Computed values

| Compound | Space group | System | Functional | Result | measured |
|---|---|---|---|---|---|
| CsOsF6 | R-3m | -0.5% uniaxial strain along [1-100] | OFR2 | largest spin moment on one atom 2.154 μB | - |
| Bi₂CeNi₂Y | P4̄m2 | - | PET-OMat-S (machine-learned potential) | volume 23 Å³/atom | - |
| LiI | P63/mmc | - | RS-DDH | calculated band gap 5.9 eV | LiI (NaCl structure, Fm-3m): band gap 6.1 eV |
| TiVPtS6 | Cm | on the lattice of TiVPtSe6 | r2SCAN+D3(BJ) | net moment 0.1 μB/atom | - |
| Ba₃O₉Ti₂Zr | Pmm2 | +2% (010) biaxial strain | MACE-MPA-0 (machine-learned potential) | volume 15 Å³/atom | - |
| Ni₂Y | Fd3̄m | - | GGA-PBEsol | density of states within about 0.2 eV of the Fermi level 0.504 states/eV per atom | - |
| AgMgRbTe₂ | Cmme | - | PET-MAD-S 1.6 (machine-learned potential) | shear modulus (Hill average) 5.44 GPa; Young's modulus (Hill average) 14.74 GPa; Poisson's ratio (Hill average) 0.355; longitudinal speed of sound in a polycrystal 2.306 km/s; transverse speed of sound in a polycrystal 1.094 km/s; elastic Debye temperature 112.5 K | - |
| CuEuS₃Tm | Cmcm | - | PBE+U | lattice constant a 3.905 Å; lattice constant b 12.95 Å; lattice constant c 10.11 Å | - |